With r2SCAN meta-GGA, we obtain for Ru7Ir (Fmm2, No. 42) an electron-phonon coupling constant λ of 0.451 and an electrons' mean free path at 300 K of 7.989 nm.

With DFT (PBEsol), we obtain for Ta2NbRe (Fm-3m, No. 225) an electron-phonon coupling constant λ of 0.378 and an electrons' mean free path at 300 K of 10.58 nm.